First-principles data

[transition-state theory on HSE06-D3(BJ)//r2SCAN+rVV10] non-crystalline SiO2 with 4.1 surface OH groups per square nanometer, reaction O-[C3H9Si]* + HfCpCl3 → O-Hf(C5H5)Cl2* + [C3H9Si]Cl (HfCpCl3 = trichloro(cyclopentadienyl)hafnium) at a full inhibitor layer of (dimethylamino)trimethylsilane (bound by SiMe3(NMe2) + H* → SiC3H9* + C2H7N; 2.8 per nm²), in-plane cell area 1.45 nm², pressure of the gas 10 Pa (remark: not checked against measurements; one patch of a glass that a learned potential made; the slab has a lower form; with estimated vibrations): Arrhenius activation energy of the reaction from the adsorbed state (250 °C) = 1.97 eV, log10 of the rate constant of the reaction from the adsorbed state in s⁻¹ (250 °C) = -7.6, log10 of the reverse rate constant in s⁻¹ (250 °C) = -0.5, log10 of the reaction probability per collision (250 °C) = -20.1